{"formula": "MnCoPtPd", "sg": "Pmmm, No. 47", "xc": "GGA-PBE", "ΔEf [eV atom⁻¹]": -0.13}